Simulation summary

## V_O with 2 added H near the a-La2O3/a-SiO2 interface, 1.8 angstroms inside the La2O3 (amorphous) from interface 1
DFT-r2SCAN results
remark: one site in one model; the defect moves or rebonds away from this site; a lower structure may be missing; includes a wider rearrangement of the stack; not checked against measurements
energy released on binding 2 free H atoms at constant charge +2: 5.07 eV

## N-vacancy–2H complex near the interface of a Si3N4 overlayer on the polar GaN faces, 6.0 Å inside GaN from interface 2, Si3N4/GaN on the (000-1) N face
DFT-HSE06 results
remark: one site in one model; not checked against measurements
energy released on binding 2 free H atoms at constant charge +1: 4.08 eV
energy released on binding 2 free H atoms at constant charge 0: 3.80 eV
energy released on binding 2 free H atoms at constant charge -1: 4.00 eV
binding energy w.r.t. 2 gas-phase H atoms (positive when bound), Fermi level at the conduction band edge of GaN: 4.00 eV

## O vacancy with 2 H atoms added near the interface between Al2O3 and Al0.25Ga0.75N(0001), 0.8 Å into amorphous Al2O3 from interface 1 (Ga face, (0001), of Al0.25Ga0.75N)
DFT-r2SCAN results
remark: one site in one model; the passivant doesn't stay bonded at the defect; not checked against measurements
energy released on binding 2 free H atoms at constant charge +1: 3.80 eV

## V_O with 2 added H near the a-ZrO2/a-Al2O3 interface, 0.1 angstroms inside the Al2O3 (amorphous) from interface 1
DFT-r2SCAN results
remark: one site in one model; a nearby site is lower; a lower state of another sort isn't counted; not checked against measurements
energy released on binding 2 free H atoms at constant charge 0: 6.30 eV

## V_O with 2 added H near the a-HfO2/a-SiO2 interface, 1.5 angstroms inside the SiO2 (amorphous) from interface 1
DFT-HSE06 results
remark: one site in one model; includes a wider rearrangement of the stack; not checked against measurements
energy released on binding 2 free H atoms at constant charge 0: 5.54 eV
E_bind(2 H) referenced to free atoms, positive for binding, at EF = EC of a-HfO2: 5.00 eV

## 2H-decorated Si vacancy near the Si2N2O/Si(001) interface, 3.5 Å deep in Si, measured from interface 1
DFT-r2SCAN results
remark: one site in one model; a nearby site is lower; a lower state of another sort isn't counted; a broken-symmetry spin state; not checked against measurements
energy released on binding 2 free H atoms at constant charge -1: 6.57 eV

## 2H-decorated Si vacancy near the Si4O5N2/Si(001) interface, 1.0 Å deep in Si, measured from interface 1
HISS results
remark: one site in one model; not checked against measurements
energy released on binding 2 free H atoms at constant charge +1: 5.83 eV

## complex of one oxygen vacancy and 2 hydrogen atoms near the interface of amorphous Al2O3 on single-layer WSe2, 1.7 angstroms inside the Al2O3 (amorphous) from interface 1
HSE06+D3(BJ) results
remark: one site in one model; a lower structure may be missing; includes a wider rearrangement of the stack; not checked against measurements
energy released on binding 2 free H atoms at constant charge +2: 6.34 eV
binding energy (positive if bound) relative to 2 free H atoms (Fermi level at the VBM of monolayer WSe2): 6.34 eV